Al2AsTe (P6_3/mmc)
functional: r2SCAN
density: 3.83 g/cm³
energy relative to competing phases: 40 meV per atom
cohesive energy E_c: 3.59 eV atom⁻¹

RbKAu2S6 (C2)
functional: r2SCAN+rVV10
calculated E_g: 2.0 eV

Ca3EuO4 (Pm-3m)
functional: r2SCAN
net spin moment: 0.9 μB/atom

NaCo2VO6 (Cm)
functional: r2SCAN+U
V/N: 12 Å³/atom

ZrMn5Zn3Sn (Cm)
functional: r2SCAN+rVV10
ΔE_f: -0.1 eV atom⁻¹

Ce2Rh6B (Fm-3m), ISPIN = 1
functional: r2SCAN
density: 10.87 g/cm³
cohesive energy E_c: 6.00 eV atom⁻¹
DOS at the Fermi level: 0.92 per eV per atom

Cs2MnVF6 (Fm-3m)
functional: r2SCAN
density: 5.10 g/cm³
energy relative to competing phases: 14 meV per atom
cohesive energy E_c: 4.47 eV atom⁻¹

Sr2ThF8 (I4/mmm), ISPIN = 1
functional: r2SCAN+rVV10
ΔE_f: -4.3 eV atom⁻¹

K3Ba(C2)(CN)3 (Amm2)
functional: HSE06
calculated minimum direct band gap: 4.02 eV

Cs2Mg(TeO3)2 (R-3m)
functional: r2SCAN
density: 5.09 g/cm³
energy relative to competing phases: 37 meV per atom
cohesive energy E_c: 3.95 eV atom⁻¹

LiMn2NI2 (I4mm)
functional: r2SCAN
ΔE_f: -0.7 eV atom⁻¹

Na2SiSe3 (C2/m)
functional: r2SCAN
elastic shear modulus: 5.7 GPa
Young's modulus of elasticity: 15 GPa

Rb2ScF5 (P4/mmm)
functional: r2SCAN
V/N: 20 Å³/atom

Ni2MnF6 (P312)
functional: PBE
ΔE_f: -1.9 eV atom⁻¹

TcSI (I-4m2)
functional: r2SCAN+rVV10
ΔE_f: -0.4 eV atom⁻¹

MnNbI6 (P312), element: Nb
functional: r2SCAN+U+V
average linear-response Hubbard U (r2SCAN): 2.50 eV
metal–ligand ⟨V⟩ (LR, r2SCAN): -0.40 eV